Computed values

DFT-PBEsol run on CuCl, (110) film, about 9 Å thick, with I for the outermost Cl finished: mean nearest-neighbour distance = 2.308 Å, thickness d from the bottommost to the topmost atom = 8.704 Å, distance from a substituted site to the nearest host atom in the film = 2.484 Å